DFT results

Q: What does transition-state theory on rev-vdW-DF2//r2SCAN+rVV10 give for the reaction Si(nPr)Cl3 → Si(nPr)Cl2* + Cl* (Si(nPr)Cl3 = trichloro(propyl)silane) on amorphous HfO2 with 6.7 OH per nm² (1.19 nm² cell, gas at 10 Pa) (remark: this method missed its lab check on sticking probabilities; a lower path may exist; includes a rearrangement of the surface; one patch of a glass that a learned potential made; other bonds change too; the product can fall back, so it assumes a further step that takes 1 s; with estimated vibrations)?
A: The lg(r_net / s⁻¹) per site, competing pathways excluded, T = 150 °C is 0.3, the lg(r_net / s⁻¹) per site, competing pathways excluded, T = 250 °C is -2.2, the lg(r_net / s⁻¹) per site, competing pathways excluded, T = 350 °C is -4.2 and the lg(r_net / s⁻¹) per site, competing pathways excluded, T = 450 °C is -5.7.